{"compound": "wolframite-type ScNbO4", "space_group": "P2/c, #13", "system": "vanadium at the niobium position, with 12.5% vanadium", "method": "HSE06 hybrid DFT", "a-axis length [Å]": 4.795, "lattice parameter b [Å]": 5.666, "lattice parameter c [Å]": 5.056, "average distance from the dopant site to its 6 nearest neighbors [Å]": 1.915, "ΔV/V (per-atom volumes) [%]": -0.985}
{"compound": "ZrGaAl2", "space_group": "P4/mmm, #123", "method": "r2SCAN meta-GGA", "a-axis length [Å]": 4.066, "lattice parameter c [Å]": 4.098}
{"compound": "MgMoO4", "space_group": "C2/c, #15", "system": "S_O (2-fold site), 1 in every 24 substituted", "method": "r²SCAN+D3(BJ)", "a-axis length [Å]": 6.296, "lattice parameter b [Å]": 13.00, "lattice parameter c [Å]": 4.842, "mean distance between the dopant and the closest atom [Å]": 2.157, "ΔV/V (per-atom volumes) [%]": 8.177}
{"compound": "Pd9NiSn2", "space_group": "P4/mmm, #123", "system": "Pb_Sn, 1 in every 4 substituted", "method": "GGA-PBEsol", "a-axis length [Å]": 3.962, "lattice parameter c [Å]": 11.57, "average distance from the dopant site to its 12 nearest neighbors [Å]": 2.826}
{"compound": "Ca2LaAg2Ge2", "space_group": "R-3m, #166", "method": "r2SCAN meta-GGA", "a-axis length [Å]": 4.609, "lattice parameter c [Å]": 27.92, "theoretical density [g/cc]": 5.626, "average distance from each atom to its closest neighbor [Å]": 2.872, "shortest interatomic distance d_min [Å]": 2.661}
{"compound": "CuSO3", "space_group": "C2/m, #12", "method": "rVV10", "a-axis length [Å]": 6.780, "lattice parameter b [Å]": 6.970, "lattice parameter c [Å]": 6.728}
{"compound": "NaAgGa2S4", "space_group": "I-4", "method": "r2SCAN meta-GGA", "a-axis length [Å]": 5.983, "lattice parameter c [Å]": 9.913}
{"compound": "Cu2GeTe3", "space_group": "Cm, #8", "system": "B_Ge, 1 in every 5 substituted", "method": "r2SCAN meta-GGA", "a-axis length [Å]": 7.263, "lattice parameter b [Å]": 12.53, "lattice parameter c [Å]": 4.192, "average distance from the dopant site to its 4 nearest neighbors [Å]": 2.332, "ΔV/V (per-atom volumes) [%]": -3.295}